DFT results

We ran LC-ωPBE-D3(BJ)/SMD//B3LYP-D4 on the wet-chemical step in which aqueous HF2⁻ breaks the Si-Cl bond on post-halogen-etch silicon (modeled as the cluster SiH(SiH3)2-Cl) (associative pathway, 3 additional explicit waters, etchant concentration 1 mol/L) (remark: this method missed its lab check; no saddle was found, so a constrained structure stands in for it) and found that its Gibbs free energy of the first transition state (Si-F bond formation and H transfer) relative to the separated reactants at 25 °C is 30.6 kJ/mol and its G(TS2) − G(separated reactants) for the Si–Cl bond-breaking step at 25 °C is 40.1 kJ/mol. When the aqueous cleavage of the Si-O bond of SiH3-OSiH3 (a cluster model of hydrogen silsesquioxane) by HF with H3O⁺ (3 further explicit waters, etchant at 1 mol/L, its parts already together, associative path) is calculated with ωB97M-V/C-PCM//B3LYP-D4 (remark: this method missed its lab check; in ωB97M-V/SMD it lies below a neighboring minimum, so is no barrier from that side), the Gibbs free energy of the first transition state (Si-F bond formation and 2 H transfers) relative to the separated reactants at 25 °C is 63.4 kJ/mol and the ΔG‡(TS2, H transfer) measured from the separated reactants at 25 °C is 58.8 kJ/mol. When the Si–Br bond-breaking reaction in water between HF and the SiH2(SiH3)–Br cluster model of halogen-etched Si (associative pathway, 3 additional explicit waters, etchant concentration 1 mol/L) is calculated with ωB97M-V/SMD//B3LYP-D4 (remark: this method missed its lab check; in ωB97M-V/SMD it lies below a neighboring minimum, so is no barrier from that side), the Gibbs free energy of the first transition state (Si-F bond formation and 2 H transfers) relative to the separated reactants at 25 °C is 26.9 kJ/mol. We ran ωB97M-V/SMD//B3LYP-D4 on the scission of the germanium–oxygen bond in Ge(OH)3-OSiH3 (a molecular model for the oxide of SiGe) by HBr in water (3 additional explicit water molecules, 1 M preassociated etchant, associative pathway) (remark: this method missed its lab check; in ωB97M-V/SMD it lies below a neighboring minimum, so is no barrier from that side) and found that its Gibbs free energy of the first transition state (Ge-Br bond formation and 2 H transfers) relative to the separated reactants at 25 °C is 39.1 kJ/mol. When the aqueous cleavage of the Si-O bond of Si(CH2Cl)(OH)2-OSiH3 (a cluster model of a low-k film or a silane's monolayer) by water (associative pathway in pure water, 3 extra explicit H2O) is calculated with PBE0-D3(BJ)/SMD//B3LYP-D4 (remark: this method missed its lab check; in ωB97M-V/SMD it lies below a neighboring minimum, so is no barrier from that side), the Gibbs free energy of the first transition state (Si-O bond formation and 2 H transfers) relative to the separated reactants at 25 °C is 80.9 kJ/mol, the ΔG‡(TS2, H transfer) measured from the separated reactants at 25 °C is 77.7 kJ/mol and the free energy at 25 °C of the third activated complex (cleavage of the Si-O bond) with the separated reactants taken as zero is 81.3 kJ/mol. We ran r2SCAN-D4/SMD//B3LYP-D4 on the aqueous cleavage of the Si-O bond of Si(OH)2-O in the ring Si(OH)2O(Si(OH)2O)2 (a cluster model of strained SiO2) by water (associative pathway in pure water, 3 extra explicit H2O) (remark: this method missed its lab check; in ωB97M-V/SMD it lies below a neighboring minimum, so is no barrier from that side) and found that its Gibbs free energy of the first transition state (Si-O bond formation and 2 H transfers) relative to the separated reactants at 25 °C is 55.6 kJ/mol. We ran ωB97M-V/SMD//B3LYP-D4 on the aqueous-phase H2O2 oxidation of the Si-Si bond in a SiH2(OH)-Si(SiH3)2GeH3 cluster representing SiGe (microsolvated by 3 additional H2O, c(etchant) = 1 mol/L, oxidation in multiple steps) (remark: this method missed its lab check; in ωB97M-V/SMD it lies below a neighboring minimum, so is no barrier from that side) and found that its Gibbs free energy of the first transition state (Si-O bond formation and H transfer) relative to the separated reactants at 25 °C is 68.1 kJ/mol and its ΔG‡(TS2, H transfer) measured from the separated reactants at 25 °C is 76.6 kJ/mol. When the aqueous oxidation of the Ge-Si bond of Ge(SiH3)(OH)2-SiH3 (a cluster model of SiGe) by H2O2 (2 further explicit waters, etchant at 1 mol/L, multistep oxidation) is calculated with ωB97M-V/SMD//B3LYP-D4 (remark: this method missed its lab check; in ωB97M-V/SMD it lies below a neighboring minimum, so is no barrier from that side), the Gibbs free energy of the first transition state (Si-O bond formation and 2 H transfers) relative to the separated reactants at 25 °C is 79.2 kJ/mol and the ΔG‡(TS2, H transfer) measured from the separated reactants at 25 °C is 78.3 kJ/mol. When Si-Ge bond oxidation in an aqueous medium with H2O2 as the oxidizing agent (SiGe represented by a SiH2(OH)-Ge(SiH3)3 cluster) (microsolvated by 3 additional H2O, c(etchant) = 1 mol/L, oxidation in multiple steps) is calculated with r2SCAN-D4/SMD//B3LYP-D4 (remark: this method missed its lab check; in ωB97M-V/SMD it lies below a neighboring minimum, so is no barrier from that side), the Gibbs free energy of the first transition state (Si-O bond formation and H transfer) relative to the separated reactants at 25 °C is 55.0 kJ/mol and the G(TS2, 2 H transfers) − G(separated reactants) at 25 °C is 52.2 kJ/mol. We ran r2SCAN-D4/SMD//B3LYP-D4 on the aqueous-phase reaction in which peroxyacetic acid oxidizes the Ge-Ge bond of the germanium model cluster Ge(GeH3)F2-GeH3 (microsolvated by 3 additional H2O, c(etchant) = 1 mol/L, oxidation in multiple steps) (remark: this method missed its lab check; in ωB97M-V/SMD it lies below a neighboring minimum, so is no barrier from that side) and found that its Gibbs free energy of the first transition state (Ge-O bond formation and H transfer) relative to the separated reactants at 25 °C is 28.1 kJ/mol. We ran PBE0-D3(BJ)/SMD//B3LYP-D4 on Si–O bond cleavage in Si(OSiH3)2(OH)-OSiH3 (SiO2 cluster model) by acetic acid in aqueous solution (associative pathway, 3 additional explicit waters, etchant concentration 1 mol/L) (remark: this method missed its lab check; in ωB97M-V/SMD it lies below a neighboring minimum, so is no barrier from that side) and found that its Gibbs free energy of the first transition state (Si-O bond formation and 2 H transfers) relative to the separated reactants at 25 °C is 70.0 kJ/mol and its ΔG‡(TS2, H transfer) measured from the separated reactants at 25 °C is 69.1 kJ/mol. We ran LC-ωPBE-D3(BJ)/SMD//B3LYP-D4 on HF-assisted hydrolysis of the Si–F bond in Si(OSiH3)3–F (a cluster model of fluorinated SiO2) in aqueous solution (associative pathway, 3 additional explicit waters, etchant concentration 1 mol/L) (remark: this method missed its lab check; in ωB97M-V/SMD it lies below a neighboring minimum, so is no barrier from that side) and found that its Gibbs free energy of the first transition state (Si-O bond formation and H transfer) relative to the separated reactants at 25 °C is 64.7 kJ/mol. We ran PBE0-D3(BJ)/SMD//B3LYP-D4 on the aqueous cleavage of the Ge-Si bond of Ge(OH)3-SiH3 (a cluster model of SiGe) by water (3 further explicit waters, in pure water, associative path) (remark: this method missed its lab check; in ωB97M-V/SMD it lies below a neighboring minimum, so is no barrier from that side) and found that its Gibbs free energy of the first transition state (Ge-O bond formation and 2 H transfers) relative to the separated reactants at 25 °C is 74.7 kJ/mol and its relative free energy of TS3 (2 H transfers, 25 °C, isolated reactants = 0) is 151.9 kJ/mol. We ran ωB97M-V/C-PCM//B3LYP-D4 on acid hydrolysis of the Si–N bond in the silicon nitride cluster model Si(NH2)3-NHSiF3 by H3O⁺ in aqueous solution (associative pathway, 3 additional explicit waters, etchant concentration 1 mol/L) (remark: this method missed its lab check; the vibrations don't confirm a saddle) and found that its G(TS1) − G(separated reactants) for Si–O formation at 25 °C is 0.2 kJ/mol. We ran ωB97M-V/SMD//B3LYP-D4 on the aqueous oxidation of the Si-Si bond of SiH(GeH3)(SiH3)-SiH3 (a cluster model of SiGe) by HO2⁻ (3 further explicit waters, etchant at 1 mol/L, multistep oxidation) (remark: this method missed its lab check; the vibrations don't confirm a saddle) and found that its G(TS1) − G(separated reactants) for Si–O formation at 25 °C is 34.0 kJ/mol. We ran ωB97M-V/SMD//B3LYP-D4 on the breaking of the Si-Ge bond in a cluster model of SiGe, SiH2(GeH3)-GeH3, on reaction with HCl in the aqueous phase (with 3 extra waters treated explicitly, 1 mol L⁻¹ preassembled etchant, direct pathway involving no adduct) (remark: this method missed its lab check; no saddle was found, so a constrained structure stands in for it) and found that its free energy of TS1 (forming Si-Cl, breaking Si-Ge) relative to isolated reactants at 25 °C is 111.2 kJ/mol. When the breaking of the Si-O bond in a cluster model of SiO2, SiF3-OSiH3, on reaction with H3PO4 in the aqueous phase (associative pathway, 3 additional explicit waters, etchant concentration 1 mol/L) is calculated with ωB97M-V/C-PCM//B3LYP-D4 (remark: this method missed its lab check; in ωB97M-V/SMD it lies below a neighboring minimum, so is no barrier from that side), the G(TS1) − G(separated reactants) for Si–O formation at 25 °C is 22.9 kJ/mol and the Gibbs free energy of TS3 (H transfer) relative to the separated reactants at 25 °C is 17.5 kJ/mol. When the aqueous cleavage of the Zn-O bond of Zn(OH)(H2O)2-OZn(OH)(H2O)2 (a cluster model of an oxide of In, Ga, Zn or Sn, such as IGZO or ITO) by H3PO4 (3 further explicit waters, etchant at 1 mol/L, a path on which the metal first binds the new group) is calculated with LC-ωPBE-D3(BJ)/SMD//B3LYP-D4 (remark: this method missed its lab check; in ωB97M-V/SMD it lies below a neighboring minimum, so is no barrier from that side; includes the metal's uptake of water; the metal may hold too few waters; forms with a further bridge, which can be much lower, were left out), the G(TS1) − G(separated reactants) for Zn–O formation at 25 °C is -60.7 kJ/mol. When the Ge–H bond-breaking reaction between the OH⁻ anion and the Ge model cluster GeH(GeH3)F-H with water as solvent (associative pathway, 3 additional explicit waters, etchant concentration 1 mol/L) is calculated with PBE0-D3(BJ)/SMD//B3LYP-D4 (remark: this method missed its lab check; no saddle was found, so a constrained structure stands in for it; in ωB97M-V/SMD it lies below a neighboring minimum, so is no barrier from that side), the G(TS1) − G(separated reactants) for Ge–O formation at 25 °C is 30.1 kJ/mol. When the aqueous cleavage of the Si-Ge bond of Si(OH)3-GeH3 (a cluster model of SiGe) by water (3 further explicit waters, in pure water, associative path) is calculated with ωB97M-V/C-PCM//B3LYP-D4 (remark: this method missed its lab check; in ωB97M-V/SMD it lies below a neighboring minimum, so is no barrier from that side), the G(TS1) − G(separated reactants) for Si–O formation at 25 °C is 52.9 kJ/mol and the Gibbs free energy of TS3 (H transfer) relative to the separated reactants at 25 °C is 45.9 kJ/mol. We ran ωB97M-V/SMD//B3LYP-D4 on the oxidation of the Ge–Ge bond in the germanium cluster model Ge(GeH3)2F–GeH3 by HO2⁻ in aqueous solution (microsolvated by 3 additional H2O, c(etchant) = 1 mol/L, oxidation in multiple steps) (remark: this method missed its lab check; no saddle was found, so a constrained structure stands in for it; in ωB97M-V/SMD it lies below a neighboring minimum, so is no barrier from that side) and found that its G(TS1) − G(separated reactants) for Ge–O formation at 25 °C is 15.5 kJ/mol. We ran r2SCAN-D4/SMD//B3LYP-D4 on aqueous Ge–N bond cleavage by H2O2 (O–O bond intact) in the Ge(OH)3-NHGe(OH)3 cluster model of an oxidized germanium nitride surface (associative pathway, 3 additional explicit waters, etchant concentration 1 mol/L) (remark: this method missed its lab check; in ωB97M-V/SMD it lies below a neighboring minimum, so is no barrier from that side) and found that its Gibbs free energy of the first transition state (Ge-O bond formation and H transfer) relative to the separated reactants at 25 °C is 25.4 kJ/mol. We ran LC-ωPBE-D3(BJ)/SMD//B3LYP-D4 on the aqueous cleavage of the Ti-N bond of Ti(NH2)3-NHTi(NH2)3 (a cluster model of a nitrogen-rich nitride of Ti) by H3PO4 (3 added explicit waters, c(etchant) = 1 mol/L, via initial addition of the new group to the metal) (remark: this method missed its lab check; in ωB97M-V/SMD it lies below a neighboring minimum, so is no barrier from that side; includes the metal's uptake of water; the metal may hold too few waters; forms with a further bridge, which can be much lower, were left out) and found that its G(TS1) − G(separated reactants) for Ti–O formation at 25 °C is -422.8 kJ/mol. When Ge–Si bond cleavage in GeHF2-SiH3 (a cluster model of SiGe) by F⁻ in aqueous solution (associative pathway, 3 additional explicit waters, etchant concentration 1 mol/L) is calculated with LC-ωPBE-D3(BJ)/SMD//B3LYP-D4 (remark: this method missed its lab check; no saddle was found, so a constrained structure stands in for it; in ωB97M-V/SMD it lies below a neighboring minimum, so is no barrier from that side), the G(TS1) − G(separated reactants) for Ge–F formation at 25 °C is 36.9 kJ/mol.